Computed values

Q: What does DFT (r2SCAN) give for Co3PdGa4 (#47)?
A: The electronic DOS at the Fermi energy is 0.28 per eV per atom.